Calculated properties

| formula | theory | remark | result |
|---|---|---|---|
| RuAs2(001) on top of Cs2O(0001) | r2SCAN+rVV10 | - | work of separation per unit area 0.513 J/m²; minimum interfacial distance 3.49 Å; interface dipole 2.90 eV |
| I4/mmm Ba2PbO4(001) on P-3m1 Ge2Sb2Te5(0001) | r2SCAN+rVV10 | - | work of separation per unit area 0.374 J/m²; minimum interfacial distance 2.06 Å; interface dipole -1.67 eV |
| CrB(111) on top of CaF2(110) | r2SCAN+rVV10 | this method failed a lab check: work of separation | work of separation per unit area 0.622 J/m² |
| RbF(100) on top of tetragonal BaTiO3(100) | r2SCAN+rVV10 | - | work of separation per unit area 1.74 J/m²; minimum interfacial distance 2.06 Å; interface dipole -2.66 eV |